## SnS2 (space group Fd-3m), +0.8% uniaxial strain along [111]
DFT-PBE results
mean electron effective mass: 0.41 electron masses

## AlGaPAs (space group Pm)
DFT-PBEsol results
remark: doubtful
mean electron effective mass: 0.17 electron masses

## Lu2GaAlO6 (space group R3)
DFT-PBEsol results
mean electron effective mass: 0.35 electron masses

## SnS, freestanding sheet
DFT (LDA) results
remark: doubtful
mean electron effective mass: 1.03 electron masses